Simulation summary

Cu1 K2 Nb1 O4 [P-6m2] by DFT (PBEsol) => D_calc 4.039 g cm⁻³, average distance from each atom to its closest neighbor 2.082 angstrom, cell parameter a 3.499 angstrom, lattice constant c 11.58 angstrom, average of the 3 shortest interatomic distances from the K site 2.497 angstrom
CaVSi [P4/nmm] by DFT (PBEsol) => D_calc 3.330 g cm⁻³, average distance from each atom to its closest neighbor 2.657 angstrom, cell parameter a 3.889 angstrom, lattice constant c 7.855 angstrom, average of the 4 shortest interatomic distances from the V site 2.512 angstrom
Zn3S2Se [P3m1], -1% biaxial strain in the (0001) plane by DFT (PBEsol) => cell parameter a 3.810 angstrom, lattice constant c 19.03 angstrom, D_calc 4.710 g cm⁻³, average distance from each atom to its closest neighbor 2.336 angstrom, minimum first-shell distance around S 2.307 angstrom, d_max from S to its first coordination shell 2.329 angstrom
Mn4 Ni3 O12 Tl1 [Im-3] by DFT (r2SCAN) => highest spin moment of any atom 3.240 μ_B
Co6 Nb1 W1 [P-6m2], no spin by DFT (r2SCAN) (remark: doubtful: it includes the strain energy of another functional's geometry) => relative energy (reference: run with ferromagnetic initial moments) 50.35 meV per Co atom
C1 K6 O1 [P-6m2] by MACE-MPA-0 (machine-learned potential) (remark: without LO-TO splitting) => top zone-centre optical mode 272 cm⁻¹
Al1 Ga1 N1 P1 [Pm], +0.75% shear strain between [001] and [100] by DFT (PBE) => E_strain 0.139 meV atom⁻¹, shear stress σ_s 0.386 GPa
Ba3 I4 O2 Sr1 [Cm] by DFT (PBE) => formation energy per atom -2.25 eV per atom